First-principles data

| Compound | Space group | Theory | Result |
|---|---|---|---|
| Bi3GaTe6 | #36 | r2SCAN shifted to the HSE06 gap + spin-orbit coupling | a-axis refractive index at 589 nm 3.41; index of refraction for b-polarized light (589 nm) 3.59; refractive index n in the crystallographic c direction at λ = 589 nm 3.60 |
| Ba2Pb | Pnma | r2SCAN shifted to the HSE06 gap | a-axis refractive index at 589 nm 3.16; index of refraction for b-polarized light (589 nm) 3.01; refractive index n in the crystallographic c direction at λ = 589 nm 2.88 |
| TaMoS4 | #8 | r2SCAN+rVV10 shifted to the HSE06 gap | refractive index at 589 nm normal to the bc plane 2.58; refractive index n in the crystallographic c direction at λ = 589 nm 3.00; index of refraction for b-polarized light (589 nm) 3.31 |
| C14H12CoN8 | #2 | r2SCAN+rVV10 shifted to the HSE06 gap | RI at 589 nm (vibration direction 43° from b) 1.64; real part of the refractive index at 589 nm with the electric field 26° off the a axis 2.03; 589 nm refractive index for polarization 46° off the c-axis 2.23 |
| Na5TcO4F2 | #38 | r2SCAN shifted to the HSE06 gap | a-axis refractive index at 589 nm 1.66; index of refraction for b-polarized light (589 nm) 1.69; refractive index n in the crystallographic c direction at λ = 589 nm 1.74 |
| NaAgSe | #62 | r2SCAN shifted to the HSE06 gap | a-axis refractive index at 589 nm 2.68; index of refraction for b-polarized light (589 nm) 2.63; refractive index n in the crystallographic c direction at λ = 589 nm 2.96 |
| BaYCuSe3 | P21/m | r2SCAN+rVV10 shifted to the HSE06 gap | real part of the refractive index at 589 nm with the electric field 24° off the a axis 2.62; index of refraction for b-polarized light (589 nm) 2.74; 589 nm refractive index for polarization 40° off the c-axis 2.78 |
| CsAgFe2Br8 | P-3 | r2SCAN+U+rVV10 shifted to the HSE06 gap | ordinary refractive index at 589 nm 2.28; refractive index n in the crystallographic c direction at λ = 589 nm 2.20 |
| Ba6Ni7F26 | #71 | r2SCAN+U shifted to the HSE06 gap | a-axis refractive index at 589 nm 1.58; index of refraction for b-polarized light (589 nm) 1.57; refractive index n in the crystallographic c direction at λ = 589 nm 1.57 |
| Ba3(CO3)Cl4 | #62 | r2SCAN shifted to the HSE06 gap | a-axis refractive index at 589 nm 1.75; index of refraction for b-polarized light (589 nm) 1.76; refractive index n in the crystallographic c direction at λ = 589 nm 1.72 |
| C14H8MnN8 | #15 | r2SCAN+rVV10 shifted to the HSE06 gap | real part of the refractive index at 589 nm with the electric field 44° off the a axis 1.64; index of refraction for b-polarized light (589 nm) 1.85; 589 nm refractive index for polarization 43° off the c-axis 1.92 |
| C13H11CoNO6 | #2 | r2SCAN+rVV10 shifted to the HSE06 gap | real part of the refractive index at 589 nm with the electric field 32° off the a axis 1.54; RI at 589 nm (vibration direction 14° from b) 1.86; 589 nm refractive index for polarization 36° off the c-axis 1.98 |
| LiTlSnBr6 | #163 | r2SCAN+rVV10 shifted to the HSE06 gap | ordinary refractive index at 589 nm 2.17; refractive index n in the crystallographic c direction at λ = 589 nm 2.21 |
| Gd4Si2O7Se3 | #141 | r2SCAN shifted to the HSE06 gap | ordinary refractive index at 589 nm 2.34; refractive index n in the crystallographic c direction at λ = 589 nm 2.33 |
| Rb3Y3NpO8 | #166 | r2SCAN shifted to the HSE06 gap | ordinary refractive index at 589 nm 1.84; refractive index n in the crystallographic c direction at λ = 589 nm 1.74 |
| C16H11BrO2 | P-1 | r2SCAN+rVV10 shifted to the HSE06 gap | real part of the refractive index at 589 nm with the electric field 30° off the a axis 1.77; RI at 589 nm (vibration direction 31° from b) 1.98; 589 nm refractive index for polarization 37° off the c-axis 2.05 |